| formula | space group | system | theory | remark | ¹⁴N quadrupole coupling constant e²qQ/h [MHz] | net spin within the atom's Voronoi cell [electrons] |
|---|---|---|---|---|---|---|
| Si2N2O | Cmc21 | F on O's site next to interstitial H, charge -1, spin 1/2, about Cs symmetry, nucleus: N with 3 Si at 1.71 to 1.79 Å, 1.79 Å from the atom with the most spin, mean of 2 alike | r2SCAN on HSE06 geometries | this charge is never the stable one | -2.28 | 0.040 |
| beta-Si3N4 | P63/m | B on Si's site next to O on N's site, charge -1, spin 1/2, on the N site with 3 Si at a mean 1.74 Å, about C1 symmetry, nucleus: N with 3 Si at 1.71 to 1.74 Å, 2.86 Å from the atom with the most spin | r2SCAN on HSE06 geometries | this charge is never the stable one | -2.09 | 0.038 |
| hexagonal GaN | - | boron incorporated on the gallium sublattice adjacent to boron incorporated on the gallium sublattice, charge +1, spin 1/2, about C1 symmetry, nucleus: N with 1 B at 1.64 Å and 3 Ga at 1.99 to 2.01 Å, 2.49 Å from the atom with the most spin | r2SCAN on HSE06 geometries | - | 0.91 | 0.087 |
| hexagonal BN | - | hydrogen interstitial defect adjacent to a boron vacancy, at the measured lattice, charge -1, spin 1/2, about C2v symmetry, nucleus: N with 3 B at 1.44 to 1.48 Å, 2.46 Å from the atom with the most spin, mean of 2 alike | r2SCAN on HSE06 geometries | - | -0.09 | 0.025 |
| wurtzite AlN | - | carbon incorporated on the nitrogen sublattice, charge 0, spin 1/2, about Cs symmetry, nucleus: N with 4 Al at 1.89 to 1.92 Å, 3.08 Å from the atom with the most spin | r2SCAN on HSE06 geometries | - | 0.46 | 0.064 |